Calculated properties

Formula	Space group	Case	Method	Remark	Result
amorphous TiSi2O6	-	reaction Si-O + NH3 → Si-NH2 + H-O of one molecule with one Si-O bond, at one 1.63 Å bond picked as typical, with the attacked Si bonded to 4 O, and the leaving O to 2 Si at an angle of 126° to the bond	r2SCAN on r2SCAN+rVV10 geometries	not checked against measurements; a learned potential made the glass; other bonds change too; the search is unsure in glasses with a metal; counted from a lower form of the glass	pre-reactive complex energy relative to the separated reactants (free molecule and empty glass) -0.41 eV
CH3CH(CH3)OH adsorbed on Ru(0001) precovered with 1.9 chd per nm²	-	1.59 nm² cell, chd: 1,3-cyclohexadiene	optB88-vdW//rev-vdW-DF2	the same calculation in rev-vdW-DF2 missed its lab check on clean surfaces	adsorption energy E_ads (negative = bound) -0.93 eV
F-43m AlAs containing 6.8×10²⁰ cm⁻³ of Mg_Al defects (3.12% of Al sites)	-	periodically doped with neutral impurities, r2SCAN cell parameters from before doping, excluding SOC	HSE06 on r2SCAN geometries	not checked against measurements	carrier group velocity at the Fermi surface divided by that of the pristine host band, corrected for the array's zone folding 0.96; Bloch character of the unfolded band at the Fermi energy 85 %; Mg contribution to the band at the Fermi level 1.1 %; projection of the pristine host band onto the atom the dopant replaces, at the Fermi surface 0.5 %
NbN	P-6m2	added Cd atom, having taken the site of one Nb, which it pushed off	DFT-r2SCAN	a structure wasn't relaxed in its final electronic state	Bader charge on Cd 0.34 e; local magnetic moment on Cd 0 μB; defect relaxation volume 29.8 Å^3; closest Cd-N contact 2.15 Å; closest Cd-Nb contact 2.29 Å
H-saturated diamond(100)-(2×1) dimer rows, one H per dimer atom	-	etch step Cl2(g) → 2 Cl (near the surface, with no covalent bond to it), with none of the surface's bonds parted (the first reaction of Cl2 near the C-C dimer bond of (*C)2(*CH)CH), in-plane supercell area: 1.01 nm2	HSE06-D3(BJ)//r2SCAN+rVV10 with a CCSD(T) cluster correction	not checked against measurements	adsorption energy E_ads prior to reaction, with negative values for exothermic adsorption -0.21 eV
reaction Ru(acac)(CO)2* → Ru(acac)(CO)* + CO* on Al/Ru-terminated RuAl(110)	-	acac: acetylacetonate	harmonic transition-state theory on RPBE//rev-vdW-DF2	-	log10 of the forward rate coefficient in s⁻¹ at 200 °C 2.6; log10 of the forward rate coefficient in s⁻¹ at 300 °C 4.3; log10 of the forward rate coefficient in s⁻¹ at 400 °C 5.4; log10 of the site-normalized backward rate constant in s⁻¹ at unit coverages, 300 °C 3.2
glassy GeSe	-	one H2O molecule, at one cell's bottleneck, in a ring of 8 Ge and 6 Se atoms, centred 2.29 Å from the nearest atom of the undisturbed glass, closest contact O to Ge 2.09 Å	rev-vdW-DF2 on r2SCAN+rVV10 geometries	not checked against measurements; a learned potential made the glass; a lower path may be missing	activation energy for permeation, from the gas phase to the top of the easiest path through the glass 0.81 eV; diffusion activation energy E_D (maximum along the most favourable pathway through the glass, measured from the most stable site) 1.34 eV
the reaction Rh(MeCp)(chd)* → Rh(cyclo[C(CH2)CHCHCHCH])(chd)* + H* on Rh(111) precovered with 7.6 O per nm²	-	1.57 nm² cell, chd: 1,3-cyclohexadiene	r2SCAN+rVV10//rev-vdW-DF2	the same calculation in rev-vdW-DF2 missed its lab check on clean surfaces' barriers; the layer has a lower arrangement that the search missed; the barrier may be too high, as the path starts above the reactants' lowest state; the layer rearranges into a higher form than its reference, and a lower one may exist; the search may have missed a lower arrangement of the layer; any barrier to entering the layer is left out; the slab's lower magnetic state isn't used	transition-state energy referenced to the vapour-phase reactant -0.83 eV
SiH2F* → SiHF* + H* on Si-terminated HfSi(210) (b < c < a)	-	-	r2SCAN+rVV10//rev-vdW-DF2	the same calculation in rev-vdW-DF2 missed its lab check	forward activation barrier from the adsorbed reactant 0.32 eV
atomic nitrogen on an amorphous Ta2O5 surface with 4.7 OH groups per nm²	-	coverage of 0.79 × 10¹⁴ cm⁻²	r2SCAN+rVV10	not checked against measurements; one small patch, and a learned potential made the glass; the surface is metastable, as it has a lower form; a bond of the surface opens	adsorption energy (negative if bound) -1.52 eV; adsorption energy referenced to half a gas-phase N2 molecule 3.27 eV
aqueous-phase oxidation of the Si-Si bond of SiH(OSiH3)(SiH3)-SiH3 (Si native-oxide cluster model) by H2O2 + HCl	-	explicit solvation +3 H2O, 1 M etchant, components pre-bound, alternative to the lowest path located, stepwise oxidation	r2SCAN-D4/SMD//B3LYP-D4	this method missed its lab check	Gibbs free energy of activation ΔG‡ at 25 °C for the greatest climb from the reactants or any previously reached minimum 85.0 kJ/mol
bulk AlAs (F-43m) in which Se substitutes for 6.25% of the As (N_Se = 1.4×10²¹ cm⁻³)	-	periodically doped with neutral impurities, r2SCAN cell parameters from before doping, excluding SOC	LAK on r2SCAN geometries	not checked against measurements	energy of the lowest split conduction-band-edge level in the doped crystal relative to the undoped edge -0.198 eV; lowest-sublevel spectral weight of the split conduction band minimum (CBM) 32 %; change in energy on doping of the second-lowest level arising from the conduction band edge splitting 0.007 eV; spectral weight of the second-lowest level of the split conduction band edge 67 %
zinc-blende cadmium telluride	F-43m	interstitial H atom paired with a Cd vacancy (H_i–V_Cd), charge +1, Cs symmetry, local vibrational mode: the 2nd highest of 3 found about its light atoms, a bend or wag of H across its bond to Te	DFT-r2SCAN	-	ν_harm 381 1/cm; harmonic mode frequency ω (64-site supercell, Brillouin zone sampled at one point) 390 1/cm; ω_harm (defect H → D) 272 1/cm
H loss from HCN* to give CN* and H* on the Si-terminated (110) facet of Mo3Si already carrying 17.7 Si adatoms per nm²	-	periodic surface cell of 1.35 square nanometres	harmonic transition-state theory on optB88-vdW//rev-vdW-DF2	the same calculation in rev-vdW-DF2 missed its lab check on clean surfaces' barriers; the surface itself rearranges; the layer rearranges into a lower form than its reference; the search may have missed a lower arrangement of the layer; the saddle is mainly another motion than the bond's breaking	log10 of the site-normalized backward rate constant in s⁻¹ at unit coverages, 300 °C 4.1
2D TaOClBr of NbOI2 type with alternating Cl–Br bridge order and metal pairing across Cl	-	after relaxation of an initially polar structure	r2SCAN+rVV10	not checked against measurements; it has no polar well; another form is lower than the polar one	lattice constant along the metal-oxygen chain axis 3.836 Å; lattice parameter along the halide-bridged direction 6.812 Å; separation of the two outermost atomic planes 3.93 Å; dimerization amplitude Δd, long minus short M–M distance across the halogen bridges 1.026 Å
H interstitial defect near the Al2SiO5–GaN(0001) interface	-	z = 2.8 Å into the a-Al2SiO5 from interface 2, GaN N face (000-1) against amorphous Al2SiO5, coordination 1 O (q = +1) and 1 Al (q = -1)	DFT-HSE06	one site in one model; its depth differs with its charge; this method missed its lab check	+1/-1 trap level above the GaN valence band edge 2.80 eV; E_C − E_t (+1/-1, GaN) 0.41 eV; +1/-1 trap level above the valence band edge of amorphous Al2SiO5 3.71 eV; thermodynamic transition level (+1/-1), energy below the conduction band minimum of amorphous Al2SiO5 2.00 eV
cubic yttria	Ia-3	O interstitial (O_i), C1 geometry, q = 0	RPBE at r2SCAN's lattice	-	O–O bond length at the defect 1.490 Å
titanium carbide	Fm-3m	interstitial In atom (In_i)	RPBE on r2SCAN geometries	not checked against measurements; it pushes an atom of C off its site	E_sol(In) vs. bulk In 8.77 eV
indium zinc oxide (amorphous, 2 In per 1 Zn)	-	In atom (bonded to 5 O; 3.69 Å from the defect) at an O vacancy with one H 3.7 Å away (charge -1; as H on metal; the missing O was bonded to 1 In and 2 Zn; the metals nearest to the vacant site are Zn at 1.7 Å, In at 1.8 Å, Zn at 1.8 Å, Zn at 3.0 Å and In at 3.4 Å)	HSE06 on r2SCAN geometries	such values missed their lab check, which had only other elements; a learned potential made the glass; it may ionize in a larger cell; metals trap two of the electrons, and in HSE06 such forms are almost never as stable as charge +1	¹¹⁵In C_Q -178 MHz
diamond cubic Si	Fd-3m	As on Si's site next to interstitial Si, net spin 1 μB at charge 0 and 0 μB at charge -1	DFT-r2SCAN	it has rearranged away from the named sites; other motions may carry the capture; one vibration describes it poorly; such barriers missed their lab check, and real ones can be far lower	ΔE_b for e⁻ capture (Marcus), initial charge state 0 0.05 eV; ΔE_b for h⁺ capture (Marcus), initial charge state -1 0.42 eV
supported Mg cluster (4 atoms) on clean TiO2(110) in the rutile structure	-	most stable structure located, not reacted with the substrate	r2SCAN+rVV10	this method missed its lab check; depends on the slab's thickness	cluster binding energy per atom vs. separated adatoms on the surface (positive = bound) -0.12 eV; adatom detachment energy (one atom, final state an isolated adatom) -0.41 eV; formation energy per metal atom (reference: bulk metal) -0.53 eV; E_b/n relative to isolated gas-phase atoms (positive = bound) 2.35 eV; ΔE of fission into supported clusters of size 2 and 2 -0.78 eV
diniobium nitride	P-31m	Mg diffusion via vacancies, substituting for Nb, as a complex with a vacant Nb site	DFT-r2SCAN	-	Q_Bader(Mg), lowest-energy state 1.60 e; μ(Mg) in the lowest-energy state 0 μB; relaxation volume in the lowest-energy state -4.4 Å^3; shortest Mg-N distance in the lowest-energy state 2.18 Å
post-reaction complex for the gas-phase ligand metathesis RhCl3 + SiH(CH3)3 → RhHCl2 + SiCl(CH3)3	-	multiplicity: singlet	PBE0-D3(BJ)//ωB97X-D3(BJ)	not checked against measurements; a ground state's spin is unsure	enthalpy relative to the separated reactants at 298 K -203.1 kJ/mol
non-crystalline In–Ga–Zn oxide with [In]:[Ga]:[Zn] = 10:1:1	-	In atom (with a share of the trapped electrons; neighbours O at 2.16, 2.21, 2.21 and 2.35 Å; nearest metal In at 3.00 Å; 1.96 Å from the defect) at an O vacancy (charge 0; the missing O was bonded to 4 In; nearest metals In at 1.7 Å, In at 2.0 Å, In at 2.5 Å, In at 2.9 Å and Zn at 3.7 Å)	LAK on r2SCAN geometries	such values missed their lab check, which had only other elements; a learned potential made the glass; the sign means little, as η is near 1	¹¹⁵In C_Q -276 MHz; η (EFG) 0.95
F-43m 3C-SiC with In impurities filling 3.7% of the C sites (N_In = 1.8×10²¹ cm⁻³)	-	periodically doped with neutral impurities, r2SCAN cell parameters from before doping, excluding SOC	HSE06 on r2SCAN geometries	not checked against measurements; dopant states pin the Fermi level, so the carrier count is an estimate	electron Fermi energy referenced to the conduction band edge 0.095 eV
H interstitial in 4:1:1 (In:Ga:Sn) amorphous In-Ga-Sn oxide	-	sample #5, 155 atoms	r2SCAN + transition-state theory	a learned potential made the glass; the activation energy is too high, to judge by measurements on In-Ga-Zn oxides	log10 of the defect diffusivity in cm²/s, charge +1, 100 °C -20.3; log10 of the defect diffusivity in cm²/s, charge +1, 200 °C -16.3; log10 of the defect diffusivity in cm²/s, charge +1, 300 °C -13.6; log10 of the defect diffusivity in cm²/s, charge +1, 400 °C -11.7
CH3C-covered Ir(100)	-	periodic surface cell of 1.19 square nanometres	rev-vdW-DF2	-	average formation energy per adsorbate at a coverage of 10.1 nm⁻², relative to gas-phase CH4 and H2 1.28 eV
indium gallium oxide (amorphous, 1 In per 1 Ga)	-	Ga atom (bonded to 5 O; 3.75 Å from the defect) at an O vacancy with one H 4.3 Å away (charge -1; as H on metal; the missing O was bonded to 1 In and 2 Ga; the metals nearest to the vacant site are Ga at 1.6 Å, Ga at 1.7 Å, In at 1.8 Å, Ga at 2.7 Å and Ga at 4.2 Å)	DFT-r2SCAN	such values missed their lab check; a learned potential made the glass; metals trap two of the electrons, and in HSE06 such forms are almost never as stable as charge +1	⁷¹Ga quadrupolar coupling constant C_Q 13.2 MHz; η (EFG) 0.67
Sb(N(CH3)2)3 + CH3 → Sb(CH3NCH2)(N(CH3)2)2 + CH4 (gas-phase abstraction)	-	-	PBE0-D3(BJ)//ωB97X-D3(BJ)	the same calculation in ωB97M-V missed its lab check on activation energies	ΔH‡ (298 K, doublet path, vs. separated reactants) 15.9 kJ/mol
otherwise adsorbate-free GaN(10-10) slab with an applied in-plane strain of −1.5%	-	reaction NH3(g) + CH3* → NH2* + CH4(g) (exchange with a surface group; the molecule's H atom bonds to the surface group's C atom, and the rest of the molecule stays on the surface) at a surface Ga atom, neighbouring N atom carrying H, lateral cell area 1.28 nm²	r2SCAN+rVV10	not checked against measurements; a higher saddle may lie on the way; the barrier may be largely the molecule's release from another site; the saddle covers only a later part of the step	activation energy with respect to the adsorbed reactant 1.49 eV; apparent barrier referenced to separated reactants -0.24 eV
the aqueous cleavage of the Ge-Ge bond of Ge(GeH3)(OH)2-GeH3 (a cluster model of germanium) by HF	-	6 further explicit waters, etchant at 1 mol/L, associative path	PBE0-D3(BJ)/SMD//B3LYP-D4	this method missed its lab check; ωB97M-V's barriers for Ge and SiGe are far above those from measured etch rates	Gibbs free energy of activation ΔG‡ at 25 °C for the greatest climb from the reactants or any previously reached minimum 126.2 kJ/mol; log10 k (Eyring, per bond, k in s⁻¹, 25 °C, 1 M etchant) -9.3
reaction CH3* → CH2* + H* on Si-terminated CoSi2(111) precovered with 5.4 CH3 per nm²	-	periodic surface cell of 1.12 square nanometres	harmonic transition-state theory on RPBE//rev-vdW-DF2	the surface itself rearranges; the layer rearranges into a lower form than its reference; counts from the reactant's rearranged layer	log10 of the forward rate coefficient in s⁻¹ at 200 °C 1.5; log10 of the forward rate coefficient in s⁻¹ at 300 °C 3.5; log10 of the forward rate coefficient in s⁻¹ at 400 °C 4.9